Calculated properties

Cl6I5Sb in #2 by r2SCAN+rVV10 => volume 35.5 Å³/atom
Ba3Bi2O9Sr in #164 by r²SCAN => energy offset between the first and second valence bands 0.00 eV
MgTe in #176 by r2SCAN+rVV10 => Mg–Te nearest-neighbor distance 2.76 angstrom
RhRu3Sc4 in #139 by r²SCAN => imaginary part of the dielectric constant due to interband transitions at 3 eV 11, imaginary part of the dielectric constant due to interband transitions at 5 eV 13